Task: estimate the r²SCANh result for Hf3Te2SH3Br3 (Cm) (remark: doubtful: it includes the strain energy of another functional's geometry).
Answer: energy of mixing ΔE_mix (reference states: HfSHBr and HfTeHBr, both in space group R3m) -1.495 meV per atom